Calculated properties

formula  symmetry  theory  Θ_D (elastic) [K]
ordered MgSe0.25Te0.75  Cmmm  PBEsol  308.4
WTiRu2C4  Pmm2  PBEsol  700.9